crystal, symmetry, system, theory, remark, energy of formation [eV/atom], experiment
ordered HgTe0.25Se0.75, P-43m, -, r2SCAN+D3(BJ)-ATM, -, -0.22, -
NbW2MoSi8, Cmmm, -, r2SCAN, doubtful: it includes the strain energy of another functional's geometry, -0.37, -
ordered PdSi0.25Ge0.75, Pm, -, PET-OMAD-S (machine-learned potential), -, -0.54, -
Cu2LiNaSe4Ti, P-42m, -, PBEsol, -, -0.83, -
C2TaTi, R-3m, -, PET-OMAD-S (machine-learned potential), -, -0.88, -
CoP2PtW2, Pmn21, -, MACE-MPA-0 (machine-learned potential), -, -0.24, -
KLaHf2O6, Fm-3m, -, PBE, -, -3.22, -
In3Lu, Pm-3m, -, MACE-MPA-0 (machine-learned potential), -, -0.35, -
FeCu3, P4/mmm, -, PBE, -, 0.08, -
Bi3GaO6, R3, -, WC, -, -1.30, -
ordered In0.5Ga0.5P0.5As0.5, Cm, -, optB88-vdW, doubtful: it includes the strain energy of another functional's geometry, -0.24, -
WTe2, Pmn21, "sheet, 1 layer", rVV10, doubtful: it includes the strain energy of another functional's geometry, 0.13, -
GeP3 (germanium triphosphide), R-3m, -, PBEsol, -, -0.06, -
chalcopyrite lithium indium telluride, I-42d, -, MACE-MPA-0+D3(BJ) (machine-learned potential), -, -0.58, -
Li2AlGaO4, Pc, -, PBEsol, -, -2.45, -
ordered W0.5Mo0.5O3, P4cc, -, PBEsol, -, -2.11, -
stolzite (lead tungstate), -, -, PBEsol, -, -1.95, "formation enthalpy = -1121 kJ/mol, or -1.9369 eV/atom (298 K)"
CNTiW, P3m1, -, PBEsol, doubtful: it includes the strain energy of another functional's geometry, -0.77, -
Au3K2, Immm, -, PET-MAD-S 1.6 (machine-learned potential), -, -0.37, -
ordered Si1.75Ge1.25N4, P1, -, MACE-MPA-0 (machine-learned potential), -, -0.72, -
ordered CdGe0.5Si0.5O3, P21/c, -, PBEsol, -, -1.70, -
ordered Ba0.5Sr0.5TiO3, Fm-3m, -, LDA, -, -3.58, -
CaHfO6PbZr, R3m, -, r2SCAN, -, -3.18, -
Al2Mg5, C2/m, -, r2SCAN, doubtful: it includes the strain energy of another functional's geometry, 0.02, -